monoclinic Cd₆S₄TeSe in Cm by DFT-r2SCAN (remark: doubtful: the cell and its end members may not have kept one structure) -> mixing energy relative to Cd₃S₂Te and Cd₃S₂Se in the C2/m structure 5.726 meV atom⁻¹